Simulation summary

At the r2SCAN with the RPA's correction level, a neutral cadmium vacancy in PbAl3CdAs5 (P1) shows an energy of a vacancy of Cd with the RPA's correction of 3.13 eV.